Computed values

the reaction MoH2(EtCp)2(g) + 28/3 O3(g) → Mo(s) + 14 CO2(g) + 10 H2(g) / ωB97M(2) with measured sublimation enthalpies (remark: the same calculation in ωB97M-V missed its lab check) / reaction enthalpy ΔH at T = 298 K: -74.58 eV
Ir (#225), isolated [110] wire in vacuum, 0.63 nm in diameter,, 6 atoms per unit cell, T = 300 K, transport along the wire axis / PBEsol on rescaled r²SCAN geometries (remark: not checked against measurements; the relaxation wasn't fully converged; functionals differ widely on its moments) / ballistic conductance Gb with EF shifted by -0.2 eV: 9.78 G₀ / ballistic conductance Gb with EF shifted by -0.1 eV: 10.0 G₀ / ballistic conductance Gb with EF shifted by +0.1 eV: 7.34 G₀ / ballistic conductance Gb with EF shifted by +0.2 eV: 6.82 G₀